Calculated properties

## gas-phase dissociative electron attachment e⁻ + Ni(EtCp)(OH) → Ni(EtCp)⁻ + OH
PBE0-D3(BJ)//ωB97X-D3(BJ) results
remark: not checked against measurements; a ground state's spin is unsure
thermochemical onset at 0 K: 3.37 eV

## underdense amorphous InGaZnO4 of density 4.75 g/cm³, O atom (bonded to 1 In, 1 Ga and 1 Zn; 2.99 Å from the defect) at interstitial H (charge -1; as H on metal; nearest metals In at 1.7 Å, Zn at 3.2 Å, Ga at 3.4 Å, Ga at 3.7 Å and Zn at 3.8 Å)
HSE06 on r²SCAN geometries results
remark: such values missed their lab check; a learned potential made the glass; usually not the lowest form at this charge
NQCC C_Q for ¹⁷O: -4.73 MHz

## amorphous In-Ga oxide (In:Ga = 1:2), O atom (bonded to 4 In at 2.11 to 2.29 Å), defect-free, quenched sample 2
HSE06 on r²SCAN geometries results
remark: such values missed their lab check; a learned potential made the glass
NQCC C_Q for ¹⁷O: 2.57 MHz

## otherwise clean Si(001)-2×1, with its top layer of Ge, reaction GeH2* → Ge* + H2(g) (elimination from an adsorbed fragment; the group's H leaves with one of its own H atoms) bridging the two atoms of one dimer (Ge and Ge), 2.36 nm² cell
rev-vdW-DF2//r²SCAN+rVV10 results
remark: not checked against measurements; the surface rearranged as it relaxed
reaction energy to the separated products: 0.31 eV
ΔE_rxn (adsorbed products, before desorption): 0.23 eV
desorption energy of the volatile product: 0.07 eV

## ZrSiO4 [I41/amd], H_i-V_O, most stable configuration of each charge state
r²SCAN results
remark: not checked against measurements
minimum principal component of the elastic dipole tensor, charge state -3, Fermi level at the valence band maximum (positive for expansion): 3.0 eV
intermediate principal value of the force dipole tensor (elastic dipole, positive for dilation of the crystal) in the -3 charge state, EF at the valence band top: 9.6 eV
maximum principal elastic dipole, charge -3, EF − E_VBM = 0 (positive for expansion): 16.0 eV

## F⁺ fragment ion production via e⁻ + ReOF3 → ReOF2 + F⁺ + 2e⁻ in the gas phase
ωB97M-V//ωB97X-D3(BJ) results
remark: not checked against measurements
thermochemical onset at 0 K: 21.46 eV

## Ti5Si3 [P63/mcm], diffusion of interstitial aluminum
RPBE on r²SCAN geometries results
remark: not checked against measurements
migration barrier Em (∥ [001]): 2.13 eV
upper bound on the migration barrier for three-dimensional diffusion: 3.92 eV
transition-state solution energy of Al, highest saddle, vs. elemental bulk Al: 2.97 eV
energy cost of the true interstitial over the most stable form, where it replaces a host atom on its site: 0.53 eV
diffusion barrier between interstitial sites, excluding paths that rest on a host atom's site: 1.60 eV

## a 4-layer stack of MoSe2 in AbA CaC AbA BaB stacking, sites lettered from the bottom, anions in capitals
rev-vdW-DF2 results
remark: not checked against measurements
theoretical band gap: 0.94 eV

## gas-phase dissociative ionization e⁻ + WCp2H → WCp2 + H⁺ + 2 e⁻
B2GP-PLYP-D3(BJ)//ωB97X-D3(BJ) results
remark: not checked against measurements
thermochemical onset at 0 K: 16.63 eV

## breaking of the silicon-silicon bond in Si(SiH3)3-SiH3 (a molecular model of silicon) by liquid water, extra explicit H2O: 3, medium: pure water, mechanism: direct with no adduct
ωB97M-V/SMD//B3LYP-D4 results
remark: this method missed its lab check; the change with temperature is unreliable
Δ‡G at 80 °C (greatest increase from the reactants or any preceding local minimum): 163.5 kJ/mol
lg(k/s⁻¹) per bond from Eyring theory in pure H2O at 80 °C: -11.3
Δ‡G at 160 °C (greatest increase from the reactants or any preceding local minimum): 175.4 kJ/mol
lg(k/s⁻¹) per bond from Eyring theory in pure H2O at 160 °C: -8.2

## hydroxylated (-111) surface of monoclinic HfO2 with 2.3 terminal OH/nm² and 2.3 bridging OH/nm², band of the antisymmetric Mo-C stretch of C bonded to Mo and O (mixed with the skeletal bend at Hf bonded to seven O; the higher in wavenumber of 2 such; 2 modes per cell) at the reacting site after the step Mo(CO)6 → Mo(CO)5* + CO, 1.3 nm² surface cell
rev-vdW-DF2 results
remark: the product may have lower forms
avg. bond length (stretching bonds): 1.996 Å

## reaction chd* → cyclo[CH2CHCHCHCHCH]* + H* on N/Ti-terminated TiN(100), chd: 1,3-cyclohexadiene
harmonic transition-state theory on optB88-vdW//rev-vdW-DF2 results
remark: the same calculation in rev-vdW-DF2 missed its lab check on barriers
log10 k_fwd (s⁻¹) at 200 °C: 2.1
log10 k_fwd (s⁻¹) at 300 °C: 3.9
log10 k_fwd (s⁻¹) at 400 °C: 5.2
log10 of the reverse rate coefficient in s⁻¹ per surface site at 300 °C, for unit coverages of the reacting species: 4.4
base-10 logarithm of the reactive sticking coefficient at 300 °C: -5.2

## transformation of H2O2 plus Si(GeH3)4 into H2O plus Si(GeH3)3(OGeH3) under aqueous conditions, purely implicit solvation in pure water, undissociated molecules at 1 M
r²SCAN-D4/SMD//B3LYP-D4 results
remark: checked against only a few measurements
ΔG_rxn at 25 °C: -389.2 kJ/mol

## beta-MoSi2 [P6222], interstitial Cu
r²SCAN results
remark: may be far off, from a poor partition
QTAIM charge of the Cu atom with the defect in the +1 charge state: -1.94 e

## atomic O overlayer on the Hf-N co-terminated (100) face of HfN, supercell area of 1.03 nm²
rev-vdW-DF2 results
remark: not checked against measurements; the surface itself rearranges; at best metastable in rev-vdW-DF2; the program warned about an electronic state; may be far too high, as forms that rebuild the surface were set aside
mean energy of formation per adsorbate from O2(g) at 5.8 per nm²: -3.73 eV
mean energy of formation per adsorbate from O2(g) at 6.8 per nm²: -3.57 eV

## one Rh atom on free-standing monolayer 1T-PtS2 with one S vacancy in the upper face, where it lands from above, in a periodic sheet of 47 atoms
r²SCAN+rVV10 results
HOMO level, with the atom-side vacuum level as zero: -6.28 eV
LUMO level, with the atom-side vacuum level as zero: -5.41 eV

## cleavage of the Si–Si bond in the Si cluster model Si(OH)3-SiH3 by aqueous HF2⁻, 1 M etchant, 3 more waters treated explicitly, associative channel
DLPNO-CCSD(T)/CBS//B3LYP-D4 plus ωB97M-V/SMD solvation results
remark: this method missed its lab check
Δ‡G at 25 °C (greatest increase from the reactants or any preceding local minimum): 55.4 kJ/mol
log10 of the per-bond transition state theory rate in s⁻¹ at 25 °C in 1 M etchant: 3.1

## gaseous Mo(MeCp)(CO)2(NO)
PBE0-D3(BJ) results
dipole moment μ: 4.11 D
ε_HOMO: -6.32 eV
theoretical frontier orbital energy gap: 4.58 eV
zero-point energy (ZPE): 361.5 kJ/mol
standard molar entropy at 298 K: 477 J/(mol K)
harmonic wavenumber of the most intense infrared absorption: 1827 cm^-1

## In2O3 (Ia-3) with W on 6.25% of the In sites (1.9×10²¹ cm⁻³), periodic array of neutral dopants, site beside 6 O, at the undoped r2SCAN lattice, site symmetry 2, no spin-orbit coupling
TASK on r²SCAN geometries results
remark: not checked against measurements; another form is close in energy, and other methods may prefer it
ΔE on doping, lowest split VBM level (majority spin): -0.177 eV
majority-spin VB edge spectral weight in the lowest split component: 38 %
shift of the second-lowest majority-spin VBM-derived level upon doping: -0.090 eV
2nd-lowest Ev sublevel spectral weight (majority spin): 47 %

## H interstitial in 1:2:1 (In:Ga:Zn) amorphous In-Ga-Zn oxide, simulation cell of 171 atoms, sample ID 7
HSE results
remark: a learned potential made the glass; not checked against measurements; the RPA puts such levels lower in energy
thermodynamic transition level (+1/-1) below EC (most favorable site per charge state, only hydride configurations at q = -1): -0.53 eV
energy of the conduction band minimum relative to the (+1/-1) transition level, between each charge state's most favourable site: -0.52 eV

## amorphous Al2O3 with 7.2 OH/nm², reaction O-H* + MoO2Cl2 → O-MoO2Cl* + HCl at a full inhibitor layer of dichlorodimethylsilane (bound by SiMe2Cl2 + H* → SiC2H6Cl* + HCl; 3.6 per nm²), less one molecule per cell,, A = 1.11 nm², P = 10 Pa
transition-state theory on r²SCAN+rVV10 results
remark: not checked against measurements; one patch of a glass that a learned potential made; the slab has a lower form; with estimated vibrations
log10 of the site-normalised net rate (s⁻¹) at 250 °C, parallel reactions not considered: -7.7
log10 of the site-normalised net rate (s⁻¹) at 400 °C, parallel reactions not considered: -6.2
log10 of the site-normalised net rate (s⁻¹) at 550 °C, parallel reactions not considered: -5.3

## bare Mo(110), bis(ethylbenzene)molybdenum adsorbed on a full inhibitor layer of butanal (bound by butanal → C4H7O* + ½ H2; 5.9 per nm²), 1.54 nm² cell
transition-state theory on r²SCAN+rVV10 results
remark: not checked against measurements; with estimated vibrations
base-10 logarithm of the rate constant for desorption of the intact molecule in s⁻¹ at 150 °C: 11.8

## (2×1)-reconstructed Si(100) surface with each dimer atom capped by a single H, band of the umbrella of CH3 bonded to O (mixed with the antisymmetric deformation of CH3 bonded to O; 3 modes per cell) at the reacting site after the step Si-H* + Si(nPr)(OMe)3 → Si-Si(nPr)(OMe)2* + MeOH, 1.2 nm² surface cell
r²SCAN+rVV10 results
remark: the product may have lower forms
fraction of the band's vibrational character from the assigned motion: 62 %

## gaseous InO2⁺, singlet, cation of: indium dioxide
ωB97X-D3(BJ) results
remark: a ground state's spin is unsure
zero point energy (ZPE): 0.101 eV